Simulation summary

SevenNet-l3i5 (machine-learned potential) gives orthorhombic calcium palladium oxide (Ca<sub>2</sub>PdO<sub>4</sub>) (Cmmm) a mean atomic volume of 14.8 A^3/atom.
EAM (force field) predicts that orthorhombic TaW<sub>3</sub>Mo<sub>4</sub> intermetallic (Pmmm) has a min. optical phonon freq. at Γ (imag. as negative) of 94.57 cm^-1.
PBEsol predicts that rhombohedral Ca3SiO5 (R3m) (+0.5% uniaxial strain along [0001]) has an ε<sub>s</sub> of 10.3.
PBEsol gives monoclinic magnesium cadmium selenide (MgCdSe<sub>2</sub>) (Cm) (at p = 1 GPa) an ε<sub>s</sub> of 8.6.
RS-DDH gives orthorhombic cesium aluminum selenide (CsAlSe<sub>2</sub>) (Ama2) a calculated min. direct gap of 4.743 eV.
MS1 predicts that Sn3Si7 (I-4m2) (-1.5% biaxial strain in the (001) plane) has a mean atomic volume of 23.5 A^3/atom.
HSE06 gives K3Cl2Br (P-3m1) a ΔE<sub>f</sub> of -2.02 eV per atom.
r2SCAN gives triclinic Hg<sub>2</sub>MgPbS<sub>3</sub>Te (P1) a mean atomic volume of 28.3 A^3/atom.
PBEsol gives tetragonal indium gallium aluminum phosphide (In<sub>3</sub>Ga<sub>2</sub>AlP<sub>6</sub>) (P-4m2) a CBM effective mass of 0.11 mₑ.
r2SCAN+rVV10 gives W3MoSe2Te6 (P3m1) (+2.4% uniaxial strain along [1-100]) a calculated min. direct gap of 0.266 eV.
HSE06 gives tetragonal tin lead carbide (SnPb<sub>5</sub>C<sub>2</sub>) (I-4) a mean atomic volume of 27.3 A^3/atom.
PET-OMat-S (machine-learned potential) gives orthorhombic titanium tantalum silicide (TiTaSi<sub>2</sub>) (Pmc2<sub>1</sub>) a min. optical phonon freq. at Γ (imag. as negative) of 115.5 cm^-1.
HSE06 gives orthorhombic lanthanum yttrium arsenide (La<sub>3</sub>YAs<sub>4</sub>) (Cmmm) a θ<sub>D</sub> from the mean sound velocity of 306.4 K.
PBEsol gives rhombohedral CGe<sub>2</sub>Si<sub>2</sub> (R3m) a single-crystal elastic constant C33 of 245.8 GPa, a single-crystal elastic constant C44 of 48.06 GPa, a Poisson's ratio from the Hill-averaged bulk and shear moduli of 0.283, a Vickers hardness (empirical model) of 6.918 GPa, an aggregate compressional wave velocity V<sub>P</sub> of 5.968 km/s and a polycrystalline transverse sound velocity of 3.281 km/s.
LDA predicts that orthorhombic V<sub>2</sub>Fe intermetallic (Fmmm) has a net magnetization of 0.31 μB per atom.
PBEsol gives orthorhombic zirconium gold boride (Zr<sub>2</sub>AuB<sub>2</sub>) (Cmmm) an aggregate compressional wave velocity V<sub>P</sub> of 5.362 km/s, a polycrystalline transverse sound velocity of 2.811 km/s and a θ<sub>D</sub> from the mean sound velocity of 389.2 K.
HISS gives monoclinic lead cadmium tin selenide (PbCdSn<sub>2</sub>Se<sub>4</sub>) (P2/m) (uniaxially strained by -0.75% along [100]) a mean atomic volume of 26.4 A^3/atom.
SevenNet-0 (machine-learned potential) predicts that monoclinic W<sub>7</sub>Ru intermetallic (C2/m) (remark: without LO-TO splitting) has a highest optical phonon frequency at Γ of 166 cm^-1.
HSE06 gives tetragonal AsGa<sub>5</sub>Sb<sub>4</sub> (I-4m2) a calculated min. direct gap of 0.691 eV. Experiment gives GaAs0.2Sb0.8 (alloy, F-43m) a band gap of 0.68 eV (polycrystal, 300 K, optical).
HSE06 gives half-Heusler RuTeZr a Poisson's ratio from the Hill-averaged bulk and shear moduli of 0.302, an aggregate compressional wave velocity V<sub>P</sub> of 5.438 km/s, a polycrystalline transverse sound velocity of 2.898 km/s and a θ<sub>D</sub> from the mean sound velocity of 353.0 K.
r2SCAN gives orthorhombic Al<sub>2</sub>As<sub>3</sub>In<sub>3</sub>P<sub>2</sub> (Imm2) (sheared by +4.5% between the [100] and [001] axes) (remark: without LO-TO splitting) a highest optical phonon frequency at Γ of 403 cm^-1.
r2SCAN+D3(BJ) gives triclinic AgCuO<sub>10</sub>S<sub>4</sub> (P-1) (at the lattice parameters of CuAgSe<sub>4</sub>O<sub>10</sub>) a min. optical phonon freq. at Γ (imag. as negative) of 47.44 cm^-1.
WC gives orthorhombic TiZr<sub>2</sub>Ag intermetallic (Cmmm) a N(E) within ~0.4 eV of E<sub>F</sub> of 0.910 states/eV per atom.
SCAN+rVV10 gives orthorhombic SiTe (silicon monotelluride) (Cmc2<sub>1</sub>) a calculated min. direct gap of 0.712 eV.
vdW-DF-C09 predicts that Ga3BN2P2 (P-4m2) has a mean atomic volume of 13.7 A^3/atom.
r2SCAN gives orthorhombic Ca<sub>2</sub>PdNiZn intermetallic (Imm2) (at p = 10 GPa) a mean atomic volume of 17.9 A^3/atom.
evGW@r2SCAN gives Sc2AlN3 (Immm) (at 10 GPa) a calculated band-gap energy of 1.82 eV.
SevenNet-l3i5 (machine-learned potential) predicts that BaSrICl3 (R3m) has a ΔE<sub>f</sub> of -2.38 eV per atom.
LDA predicts that trigonal S<sub>3</sub>Se<sub>7</sub>TiZr<sub>4</sub> (P3m1) has a N(E) within ~0.4 eV of E<sub>F</sub> of 0.214 states/eV per atom.
HSE12s predicts that rhombohedral LaZnGa<sub>2</sub> intermetallic (R-3m) has a N(E) within ~0.2 eV of E<sub>F</sub> of 0.324 states/eV per atom and an average v<sub>F</sub> of 6.557 10⁵ m/s.
PBEsol predicts that tetragonal AsGa<sub>2</sub>InP<sub>2</sub> (I-4m2) has a mean atomic volume of 22.6 A^3/atom.
PBEsol gives monoclinic potassium silver cadmium sulfide (KAgCdS<sub>2</sub>) (P2/c) a polycrystalline transverse sound velocity of 1.444 km/s and a θ<sub>D</sub> from the mean sound velocity of 163.6 K.